{"compound": "monoclinic Re2 S7 Te1 W2", "space_group": "Pm, #6", "method": "rev-vdW-DF2", "remark": "doubtful: it includes the strain energy of another functional's geometry", "enthalpy of formation [eV/atom]": -0.6}